| Compound | Symmetry | System | Theory | Remark | Result |
|---|---|---|---|---|---|
| ZrPt6Cu | P4/mmm | - | DFT-LDA | - | density of states within about 0.2 eV of the Fermi energy 0.877 states/eV per atom |
| Pd5PbAs | P4/mmm | biaxial ε_∥ = -0.8%, (001) plane | DFT (PBEsol) | doubtful | density of states within about 0.2 eV of the Fermi energy 0.407 states/eV per atom; strain-induced change in total energy 1.302 meV per atom |
| CaInVF6 | P312 | +2% uniaxial strain parallel to [0001] | BLYP | - | density of states within about 0.2 eV of the Fermi energy 0.916 states/eV per atom; spin polarization ratio near the Fermi energy 100 %; maximum atom-resolved spin moment 1.829 μ_B |
| Hf3Zr3GaBi2 | P-62m | biaxial ε_∥ = +4.5%, (11-20) plane | DFT (PBEsol) | - | density of states within about 0.2 eV of the Fermi energy 0.380 states/eV per atom; strain-induced change in total energy 46.42 meV per atom; mean in-plane normal stress in the tension-positive convention 7.104 GPa |
| HfMoS2Te2 | P3m1 | - | rVV10 | doubtful: the average over energy may be far from the value at the Fermi level itself, and can even change the other way | density of states within about 0.2 eV of the Fermi energy 0.450 states/eV per atom |
| TiNiCu2 | P21/m | biaxial ε_∥ = -1%, (001) plane | SG4 | - | density of states within about 0.2 eV of the Fermi energy 0.686 states/eV per atom |
| LaPd2Zn2 | I4/mmm | - | DFT (PBEsol) | - | density of states within about 0.2 eV of the Fermi energy 0.466 states/eV per atom |
| HfTaCoSi2 | I-4m2 | - | DFT (PBEsol) | - | density of states within about 0.2 eV of the Fermi energy 0.971 states/eV per atom; spin polarization ratio near the Fermi energy -12.00 %; maximum atom-resolved spin moment 0.703 μ_B; magnetocrystalline anisotropy energy density (positive for an easy axis) 0.479 MJ/m³; M_orb for the most magnetic atomic species 0.023 μ_B |